transition-state theory on r2SCAN+rVV10 (no better than guessing on published processes) gives the initial uptake of bis(ethylcyclopentadienyl)ruthenium after the inhibitor acetic acid (100 Pa; a layer with a one-molecule gap in each cell wherever it stays) on Ru(0001) (clean) vs. a-TiO₂ (4.1 OH nm⁻²) (precursor at 10 Pa) (remark: this method missed its lab check on sticking probabilities; first steps on ideal surfaces, not a film's selectivity; one patch of a glass that a learned potential made; this approach missed its lab check on selectivity; uptake on Ru(0001) is rough; uptake on TiO2 is rough) a log10 of the Ru(0001)/TiO₂ uptake rate ratio at 150 °C of 10.9, a log10 of the Ru(0001)/TiO₂ uptake rate ratio at 250 °C of 9.2 and a log10 of the Ru(0001)/TiO₂ uptake rate ratio at 350 °C of 7.5.